Computed values

formula & space group & system & theory & remark & result \\
\hline
NiAl3SiN5 & P42mc & - & r2SCAN meta-GGA & - & computed electronic band gap 0.52 eV \\
NiCrGdSmSi$_{4}$ & Pmmn, orthorhombic & - & r2SCAN meta-GGA & - & enthalpy of formation -0.73 eV per atom \\
SiTeO5 & P21 & - & r2SCAN+rVV10 & - & magnetic moment per atom 0.00 Bohr magnetons per atom \\
U2Nb & P6/mmm & no spin & r2SCAN meta-GGA & - & enthalpy of formation 0.02 eV per atom \\
LaF$_{3}$ & Pnma, orthorhombic & - & r2SCAN meta-GGA & - & magnetic moment per atom 0.00 Bohr magnetons per atom \\
Bi2O3 & P64 & - & r2SCAN meta-GGA & - & clamped-ion permittivity ε$_{∞}$ computed with the r2SCAN functional 3.22 \\
VNbS$_{4}$ & Pmma, orthorhombic & - & HSE06+D3 & the magnetic order is undecided & magnetic moment per atom 0.00 Bohr magnetons per atom \\
MnBe$_{4}$O$_{5}$ & Cmc2$_{1}$, orthorhombic & - & r2SCAN+U & - & computed direct band gap 3.50 eV \\